At the HSE06 on r2SCAN geometries level, an O atom (bonded to 1 In, 2 Ga and 1 Zn; 3.24 Å from the defect) at an O vacancy holding one H (charge -1; as H on metal; the missing O was bonded to 1 In, 1 Ga and 1 Zn; nearest metals In at 1.9 Å, Ga at 2.1 Å, Zn at 2.1 Å, Ga at 2.8 Å and Ga at 3.2 Å) in InGaZnO₄ in the amorphous state (remark: such values missed their lab check; a learned potential made the glass; it may ionize in a larger cell; metals trap two of the electrons, and in HSE06 such forms are almost never as stable as charge +1) shows a nuclear quadrupole coupling constant C_Q of ¹⁷O of -1.54 MHz.

At the HSE06 ΔSCF on r2SCAN+rVV10 geometries level, a Si atom (in H4NSi; bonded to 2 H and N, and to O of the surface) of the adsorbed product of the step O-SiH2(NEt2)* + NH3 → O-SiH2(NH2)* + HNEt2 (earlier: SiH2(NEt2)2 binds at O-H and loses NEt2 as HNEt2) on (101) surface of α-cristobalite SiO₂ with a single-silanol density of 4.9 nm⁻² (surface concentration Γ = 0.61 nm⁻²) (remark: not checked against measurements; the product may have lower forms) shows a core-level Si 2p3/2 binding-energy shift (relative to Si bonded to 2 H and 2 N in gaseous SiH2(NEt2)2) of 1.55 eV.